First-principles data

HSE gives Pd on Ti's site in rutile TiO2 (P42/mnm) (net spin 0 μB at charge 0 and 1 μB at charge -1) (remark: depends on the cell's size; such energies were too low in their lab check) a vertical PL energy, conduction band electron captured by the defect at q = 0 of 0.61 eV and an optical ionization energy (vertical) for electron detrapping from charge -1 of 2.56 eV.
r²SCAN predicts that a substitutional Be impurity at the Al site in sapphire (Al₂O₃) (total spin moment of 3 μB in the +2 charge state and 2 μB in the +1 charge state) (remark: the spin is unsure; one charge would lose its carrier to a band; such energies were too low in their lab check) has a vertical PL energy, conduction band electron captured by the defect at q = +2 of 6.73 eV and a vertical excitation energy from the VBM to the defect level, initial charge state +2 of 0.42 eV.
HSE predicts that a substitutional Ta impurity at the Ga site in zinc-blende GaP (F4̄3m, cubic) (total spin moment of 0 μB in the +2 charge state and 1 μB in the +1 charge state) (remark: such energies were too low in their lab check) has a vertical PL energy, conduction band electron captured by the defect at q = +2 of 1.81 eV, an optical ionization energy (vertical) for electron detrapping from charge +1 of 2.08 eV, a vertical luminescence energy for valence-band hole capture, initial defect charge +1 of 0.18 eV and a vertical excitation energy from the VBM to the defect level, initial charge state +2 of 0.45 eV.
HSE gives a pair made of a substitutional Ca impurity at the Ga site and a substitutional Mn impurity at the Ga site in wurtzite GaN (total spin moment of 3 μB in the 0 charge state and 4 μB in the -1 charge state) (remark: such energies were too low in their lab check) a vertical PL energy, conduction band electron captured by the defect at q = 0 of 1.15 eV, an optical ionization energy (vertical) for electron detrapping from charge -1 of 2.48 eV, a vertical luminescence energy for valence-band hole capture, initial defect charge -1 of 0.74 eV and a vertical excitation energy from the VBM to the defect level, initial charge state 0 of 2.07 eV.